Simulation summary

- LaGaCO (space group No. 166): r2SCAN meta-GGA ΔHf -1.35 eV atom⁻¹
- β-BaHfP2O8: DFT (PBEsol) ΔHf -2.98 eV atom⁻¹
- NaK2OCl (space group P4/mbm): DFT (PBEsol) ΔHf -1.44 eV atom⁻¹
- MgScIrPt (space group No. 216): revTPSS (remark: doubtful: it includes the strain energy of another functional's geometry) ΔHf -0.81 eV atom⁻¹
- V4Ir (space group No. 12): DFT (PBEsol) ΔHf -0.32 eV atom⁻¹
- WIrRh2 (space group Cmcm): optB88-vdW (remark: doubtful: it includes the strain energy of another functional's geometry) ΔHf -0.30 eV atom⁻¹
- Ag2Cu2InSn (space group No. 107): MACE-MPA-0 (machine-learned potential) ΔHf 0.05 eV atom⁻¹
- WNbS3Te (space group No. 156): rVV10 ΔHf -0.78 eV atom⁻¹
- Ga3AlSbP3 (space group No. 6): DFT-LDA (remark: doubtful: it includes the strain energy of another functional's geometry) ΔHf -0.32 eV atom⁻¹
- SrCd2F6 (space group No. 162): r2SCAN+D3(BJ) ΔHf -3.01 eV atom⁻¹
- CaAg4P2 (space group No. 65): r2SCAN meta-GGA ΔHf -0.35 eV atom⁻¹
- Sc5SbP4 (space group No. 71): OFR2 (remark: doubtful: it includes the strain energy of another functional's geometry) ΔHf -1.45 eV atom⁻¹